transition-state theory on ωB97M-V//r2SCAN+rVV10 predicts that the reaction O-H* + Ru(EtCp)(NC4H4) → O-Ru(EtCp)* + pyrrole (Ru(EtCp)(NC4H4) = (ethylcyclopentadienyl)(pyrrolyl)ruthenium) at a full inhibitor layer of acetic acid (bound by AcOH + OH* → C2H3O2* + H2O; 0.7 per nm²) on model SiOCH: methylated a-SiO2, 2.8 Si-CH3 nm⁻², 1.4 OH nm⁻² (A = 1.45 nm², P = 10 Pa) (remark: not checked against measurements; no saddle was found; one patch of a glass that a learned potential made; the products lie above the transition state; the slab may have a lower form; with estimated vibrations) has a log10 of net reaction events per site per second at 150 °C, disregarding competing reactions of -13.9, a log10 of net reaction events per site per second at 250 °C, disregarding competing reactions of -10.6 and a log10 of net reaction events per site per second at 350 °C, disregarding competing reactions of -8.4.